* Ca2Zn6Sn (space group P-3m1): DFT (r2SCAN) lightness (L*) 87, CIELAB a* 2, b* value 5, C*_ab 6
* PtInSb (space group P4/nmm): DFT (r2SCAN) lightness (L*) 75, CIELAB a* 5, b* value -4, C*_ab 7
* SrRhBi2 (space group Immm): r²SCAN+rVV10 lightness (L*) 74, CIELAB a* -3, b* value 8, C*_ab 8
* Sc3AuGa5 (space group P-62m): DFT (r2SCAN) lightness (L*) 79, CIELAB a* 2, b* value -1, C*_ab 2
* Ba2PdO4 (space group I4/mmm): DFT (r2SCAN) lightness (L*) 58, CIELAB a* 14, b* value 24, C*_ab 28
* Cu3Sn (space group Pm-3m): DFT (r2SCAN) lightness (L*) 90, CIELAB a* -2, b* value 18, C*_ab 18
* B2 ZrZn: DFT (r2SCAN) lightness (L*) 80, CIELAB a* -3, b* value 5, C*_ab 6
* Hf4ZnC2N (space group R-3m): DFT (r2SCAN) lightness (L*) 73, CIELAB a* 3, b* value -3, C*_ab 4
* MnPtAu2 (space group P4/mmm): DFT (r2SCAN) lightness (L*) 83, CIELAB a* 2, b* value 0.00, C*_ab 2
* FeCoGaSi (space group F-43m): DFT (r2SCAN) lightness (L*) 76, CIELAB a* 1, b* value 7, C*_ab 7
* Y2RhSi3 (space group P6/mmm): DFT (r2SCAN) lightness (L*) 75, CIELAB a* 0.00, b* value 7, C*_ab 7
* Pd3Al2 (space group P63/mmc): DFT (r2SCAN) lightness (L*) 83, CIELAB a* -1, b* value 3, C*_ab 3